First-principles data

1. scandium trialuminide (#221), La incorporated on the Sc sublattice, element-rich limits at μi = μi(pure element) or where a vacancy formation energy reaches zero, other compounds neglected: PBEsol on r2SCAN geometries (remark: not checked against measurements) solution energy (Al-rich, La from bulk La) -0.72 eV, solution energy (Sc-rich, La from bulk La) 1.17 eV
2. gaseous Mo(CO)(NO), name: carbonyl(nitrosyl)molybdenum: ωB97M-V//ωB97X-D3(BJ) (remark: a ground state's spin is unsure; spin-contaminated) change in the cation's energy on relaxing from the neutral's geometry -0.34 eV, change in the anion's energy on relaxing from the neutral's geometry -0.03 eV
3. α-quartz silicon dioxide, Sc incorporated on the Si sublattice, charge -1, atom: O with 1 Si at 1.58 Å and 1 Sc at 1.95 Å, 1.9 Å from the defect: PBEsol ΔSCF on r2SCAN geometries (remark: such values missed their lab check) core-level O 1s binding-energy shift (relative to the perfect crystal) -2.72 eV
4. gas-phase dissociative ionization e⁻ + Si(NMe2)4 → Si(NMe2)3 + NMe2⁺ + 2 e⁻: ωB97M-V//ωB97X-D3(BJ) (remark: not checked against measurements; a ground state's spin is unsure; the ion is taken intact, though it has a lower isomer) thermochemical threshold energy at 0 K 13.13 eV
5. polar Pca2₁ Hf0.5Zr0.5O2 containing Yb on 6.25% of cation sites together with compensating O-site vacancies on 1.56% of O sites, no applied stress, one SQS realization with cell contents Hf15Zr15Yb2O63: PBEsol (remark: not checked against measurements) lattice constant a 5.249 Å, lattice constant b 5.046 Å, lattice constant c 5.080 Å
6. silicon nitride, knocked-on nitrogen atom, β-Si3N4 structure, on a threefold axis, bonded to 3 Si, 182-atom cell at 0 K, kicked along [-0.73 0.22 0.51 1], 40° from pointing at a bonded neighbour, on a line that passes 0.4 Å from the Si atom 4.3 Å ahead: r2SCAN molecular dynamics (remark: not checked against measurements; from the kinematics of one head-on collision with a free atom) minimum Xe ion energy to give the threshold recoil (for any lasting damage) 43.1 eV, minimum electron energy to give the threshold recoil (for any lasting damage) 88.1 keV
7. HfCl4 adsorbed on Si(111), with one H on each top Si atom, coverage 0.87 per nm², intact: r2SCAN+rVV10 (remark: not checked against measurements) adsorption energy (negative if bound) -0.35 eV
8. rhombohedral LN (#161), Mo interstitial: DD-RSH-CAM (remark: a lower state may be missing; an unsure finite-size correction; a charge may not be stable; the guest may have taken a host atom's site; this method missed its lab check on levels) emission width at 300 K (electron capture at charge +6) 0.75 eV
9. W (Im-3m), He migration by the interstitial mechanism, under 1 bar of He, as if the solution stayed dilute and no compound formed: r2SCAN + harmonic transition-state theory (remark: not checked against measurements; rough, as the barrier is comparable to kT) log10 of the permeability in atoms/(m s) (100 °C) -72.8, log10 of the permeability in atoms/(m s) (400 °C) -33.1, log10 of the permeability in atoms/(m s) (800 °C) -14.7
10. amorphous In-Ga-Zn oxide (In:Ga:Zn = 5:1:3), In atom (bonded to 5 O; 2.95 Å from the defect) at an O vacancy (charge 0; the missing O was bonded to 3 In; nearest metals In at 2.0 Å, Zn at 2.2 Å, In at 2.4 Å, In at 2.5 Å and In at 2.9 Å): r2SCAN (remark: such values missed their lab check, which had only other elements; a learned potential made the glass; the structure isn't a minimum in HSE06; it may ionize in a larger cell) quadrupole coupling C_Q of ¹¹⁵In 249 MHz, field-gradient asymmetry η 0.80
11. gas-phase reaction Sc(acac)3 → Sc(acac)2(CH3) + CH3C(O)CHCO, acac: acetylacetonate: optB88-vdW//PBE0-D3(BJ) (remark: not checked against measurements) reaction enthalpy at 298 K 339.0 kJ/mol
12. gaseous ReF6⁻, triplet, anion of: rhenium hexafluoride: B2GP-PLYP-D3(BJ)//ωB97X-D3(BJ) (remark: the singlet is spin-contaminated, so the true gap is probably about twice this) electronic energy of the singlet relative to the triplet 0.40 eV